Within r2SCAN+U, tetragonal SrCrO₃ in P4/mmm is found to have a closest Cr–O contact distance of 1.89 angstrom and a closest Sr–O contact distance of 2.68 angstrom.